Simulation summary

hydroxylated (101) face of α-cristobalite SiO2 with 4.9 OH nm⁻² present as single silanols, band of the antisymmetric Hf-O stretch of O bonded to C and Hf (one mode per cell) at the reacting site after the step O-H* + Hf(OEt)4 → O-Hf(OEt)3* + EtOH, cell area 1.6 nm² | r²SCAN+rVV10 (remark: the product may have lower forms) | average interatomic distance in the bonds that stretch 1.924 Å | Cartesian IFC between the bonded atoms in the bond direction 22.2 eV/Å² | band composition (share of the assigned motion) 68 %